r²SCAN run on gallium(III) nitride (GaN), point defect N_i, charge -1, Cs symmetry, local vibrational mode: the 4th highest of 5, in a phonon gap finished: vibration angle of the defect's N atom with respect to the c-axis = 86 deg
r²SCAN run on alpha-quartz silicon dioxide, C_Si-Al_Si pair, charge -1, C1 symmetry, local vibrational mode: the 5th highest of 5, in a phonon gap finished: vibration angle of the defect's C atom with respect to the c-axis = 60 deg